compound & symmetry & theory & density of states within about 0.2 eV of the Fermi level [states/eV per atom] & mean Fermi velocity [10⁵ m/s] \\
\hline
Ag2SnSb & R3m & r2SCAN+SOC & 0.386 & 8.351 \\